First-principles data

r²SCAN run on Ba2ZnNSb (P21/m) finished: harmonic average of the effective mass of holes over crystal directions = 0.253 mₑ
MGGAC run on HfZrS₃Se (No. 12) finished: harmonic average of the effective mass of holes over crystal directions = 0.818 mₑ
r²SCAN run on Cd₃Hg₂SeTe₄ (No. 44) finished: harmonic average of the effective mass of holes over crystal directions = 0.105 mₑ
r²SCAN run on Sc₂SiO₅ (scandium oxyorthosilicate) (No. 141) finished: harmonic average of the effective mass of holes over crystal directions = 1.735 mₑ, Hill shear modulus = 96.26 GPa, VRH Young's modulus = 244.6 GPa, C11 = 358.2 GPa, C12 = 120.2 GPa, C13 = 113.0 GPa
r²SCAN run on AlGeO₃ (No. 162) finished: harmonic average of the effective mass of holes over crystal directions = 0.686 mₑ
r²SCAN run on Ga₂Al₃PAs₄ (No. 160) finished: harmonic average of the effective mass of holes over crystal directions = 0.239 mₑ
HSE run on RbLiH₂Br₄ (No. 23) finished: harmonic average of the effective mass of holes over crystal directions = 1.540 mₑ
r²SCAN run on Fr₂Zn₂Te₃ (francium zinc telluride) (No. 12) (remark: doubtful) finished: harmonic average of the effective mass of holes over crystal directions = 0.922 mₑ
r²SCAN run on CsHSe (No. 160) finished: harmonic average of the effective mass of holes over crystal directions = 1.010 mₑ, Hill shear modulus = 3.84 GPa, VRH Young's modulus = 10.18 GPa, C11 = 20.49 GPa, C12 = 9.57 GPa
r²SCAN run on Fe2Si7GeAs3P5 (P1) finished: harmonic average of the effective mass of holes over crystal directions = 2.118 mₑ, median of the optical transition energies = 3.959 eV, enthalpy of mixing ΔH_mix from the P1 end members Fe₂Si₈As₃P₅ and Fe₂Ge₈As₃P₅ = 8.601 meV atom⁻¹
PBEsol+D3 run on BaSr₃O₈ (barium strontium oxide) (No. 71) (remark: doubtful) finished: harmonic average of the effective mass of holes over crystal directions = 2.624 mₑ
r²SCAN+D3(BJ) run on MgSn₂O₃ (magnesium tin oxide) (No. 59), 2D slab, 2L finished: harmonic average of the effective mass of holes over crystal directions = 0.667 mₑ
mTASK run on Mg₂CdHg₂Te₅ (magnesium cadmium mercury telluride) (No. 21) finished: harmonic average of the effective mass of holes over crystal directions = 0.307 mₑ
r²SCAN run on In₆As₅P (No. 157) (remark: doubtful: the gap is so narrow that the bands may be inverted) finished: harmonic average of the effective mass of holes over crystal directions = 0.065 mₑ
HSE run on AlGaGe4Sb2 (I-4) finished: harmonic average of the effective mass of holes over crystal directions = 0.071 mₑ, enthalpy of mixing ΔH_mix from the I4̄2d end members GaGe₂Sb and AlGe₂Sb = 0.807 meV atom⁻¹
GGA-PBEsol run on PoGa2Se4 (I4/m) finished: harmonic average of the effective mass of holes over crystal directions = 0.678 mₑ, Hill shear modulus = 20.40 GPa, VRH Young's modulus = 46.96 GPa, C11 = 49.76 GPa, C12 = -4.53 GPa